Crystal; System; Method; Remark; z(S) − z(top atoms of clean surface) [Å]; Distance from the sulfur atom to its nearest rhodium neighbor [Å]; Bader charge on S [e]
transition state for S penetration into the Rh(100) surface; θ = 1.7 S atoms nm⁻², between the preferred surface site and the preferred subsurface site 2.15–4.3 Å deep; rev-vdW-DF2; the saddle leads to a state with a displaced host atom; -1.59; 2.24; -0.21